Calculated properties

With GGA-PBEsol, we obtain for C substituting for Si at the coincidence interface of Si-terminated CoSi$_2$(111) with bcc Ta(110) (interfacial solute density of one atom per 1.22 nm², 5:8 surface cells in coincidence at 24.7°, tantalum layer strained by 0.5% and -1.5%) (remark: not checked against measurements; an idealized interface, with no sites tried inside the Ta) a segregation energy from a substitutional site in bulk CoSi2 (negative if bound) (most stable site) of -1.96 eV.